With HSE06 hybrid DFT, we obtain for a neutral S vacancy in La3N2S [P-3m1] (24-atom cell, from the pure elements) (remark: doubtful: it includes the strain energy of another functional's geometry) a defect formation enthalpy ΔH_f of 4.90 eV.
Calculations on a neutral Mo vacancy in TiMoPd6 [Pmm2] (32-atom cell, from the pure elements) with r2SCAN meta-GGA yield a defect formation enthalpy ΔH_f of 1.21 eV.
With WC, we obtain for a neutral Pb self-interstitial in Pt₅PbSi [P4/mmm] (28 atoms per supercell, pure elements as reference) (remark: doubtful: it includes the strain energy of another functional's geometry) a defect formation enthalpy ΔH_f of 4.00 eV.
With DFT (PBEsol), we obtain for a neutral Se-on-Te antisite defect (next to 1 Cd and 5 Pb) in Pb₅CdSe₃Te₃ [P1] (24 atoms per supercell, pure elements as reference) a defect formation enthalpy ΔH_f of -0.27 eV.
With HSE06 hybrid DFT, we obtain for a neutral Rh vacancy (12-fold site) in Y₃Rh₉Sn₃Si₂ [P6̄2m] (34 atoms per supercell, pure elements as reference) (remark: doubtful: it includes the strain energy of another functional's geometry) a defect formation enthalpy ΔH_f of 2.81 eV.
With PBEsol+D3(BJ), we obtain for a neutral Te vacancy (site 2 of 6) in Mg2Zn5STe6 [R3m] (42-atom cell, from the pure elements) (remark: doubtful: it includes the strain energy of another functional's geometry) a defect formation enthalpy ΔH_f of 2.92 eV.
Calculations on the neutral H interstitial in Sb₃O₄Cl [P2/c] (32 atoms per supercell, pure elements as reference) with r²SCAN+D3(BJ) (remark: doubtful: it includes the strain energy of another functional's geometry) yield a defect formation enthalpy ΔH_f of 1.57 eV.
With DFT (PBEsol), we obtain for a neutral Lu vacancy in Lu₂AlNbO₇ [Cm] (33 atoms per supercell, pure elements as reference) a defect formation enthalpy ΔH_f of 13.53 eV.
With r2SCAN meta-GGA, we obtain for a neutral O vacancy in KLuO2 [R-3m] (28-atom cell, from the pure elements) a defect formation enthalpy ΔH_f of 7.10 eV.
With vdW-DF3-opt1, we obtain for a neutral As self-interstitial in La₆P₃As₂Bi [P1̄] (36 atoms per supercell, pure elements as reference) (remark: doubtful: it includes the strain energy of another functional's geometry) a defect formation enthalpy ΔH_f of 1.08 eV.
Calculations on a neutral Al vacancy (site 2 of 3) in InAl₃P₂As₂ [Pm] (32 atoms per supercell, pure elements as reference) with r2SCAN meta-GGA yield a defect formation enthalpy ΔH_f of 4.01 eV.
With MACE-MPA-0 (machine-learned potential), we obtain for a neutral Cd interstitial in BaCaCdSb2 [Cmc21] (30-atom cell, from the pure elements) a defect formation enthalpy ΔH_f of 0.71 eV.
Calculations on a neutral Ba vacancy in BaPtIrGe₂ [I4̄m2] (25 atoms per supercell, pure elements as reference) with DFT (PBEsol) yield a defect formation enthalpy ΔH_f of 2.67 eV.
With r²SCAN+D3(BJ)-ATM, we obtain for the neutral H interstitial in Zr₄C₃Si [P6₃/mmc] (64 atoms per supercell, pure elements as reference) a defect formation enthalpy ΔH_f of 0.16 eV.
Calculations on a neutral Ti vacancy (site 1 of 2) in Ti₃CoS₆ [R3̄] (30 atoms per supercell, pure elements as reference) with DFT (PBEsol) yield a defect formation enthalpy ΔH_f of 5.00 eV.
With optPBE-vdW, we obtain for a neutral Cu vacancy in Hf4PdCu [Cmmm] (36-atom cell, from the pure elements) (remark: doubtful: it includes the strain energy of another functional's geometry) a defect formation enthalpy ΔH_f of 1.27 eV.
Calculations on a neutral Ga-on-P antisite defect (next to 4 Ga) in InGa₄P₄Sb [Imm2] (30 atoms per supercell, pure elements as reference) with PET-OMat-S (machine-learned potential) yield a defect formation enthalpy ΔH_f of 1.95 eV.
Calculations on a neutral Se vacancy (next to 3 Co and 1 Cu) in CuFeCo4Se8 [I-4m2] (28-atom cell, from the pure elements) with r²SCAN+rVV10 (remark: not the ground state; doubtful: it includes the strain energy of another functional's geometry) yield a defect formation enthalpy ΔH_f of 2.69 eV.
With HSE06 hybrid DFT, we obtain for a neutral Pt vacancy in Y₂PtSi₃ [Fmmm] (24 atoms per supercell, pure elements as reference) (remark: doubtful: it includes the strain energy of another functional's geometry) a defect formation enthalpy ΔH_f of 3.51 eV.
Calculations on a neutral B vacancy in Zr3InB [Pm-3m] (35-atom cell, from the pure elements) with DFT (PBEsol) yield a defect formation enthalpy ΔH_f of 1.52 eV.
Calculations on a neutral Ni-on-Pd antisite defect in MnPdNi₄ [F4̄3m] (24 atoms per supercell, pure elements as reference) with r2SCAN meta-GGA (remark: doubtful) yield a defect formation enthalpy ΔH_f of 0.59 eV.
Calculations on a neutral Sn vacancy (next to 6 Se) in TiSnSSe₃ [P3m1] (36 atoms per supercell, pure elements as reference) with rVV10 yield a defect formation enthalpy ΔH_f of 3.40 eV.
With r2SCAN meta-GGA, we obtain for a neutral In vacancy (next to 4 In and 8 Sc) in Sc₂In₃ [P4/m] (Sc-rich limit, 30-atom supercell) a defect formation enthalpy ΔH_f of 1.32 eV.
Calculations on a neutral Ba vacancy in Ba₆Pt₂Au [P3̄1m] (27 atoms per supercell, pure elements as reference) with SG4 (remark: doubtful: it includes the strain energy of another functional's geometry) yield a defect formation enthalpy ΔH_f of 2.28 eV.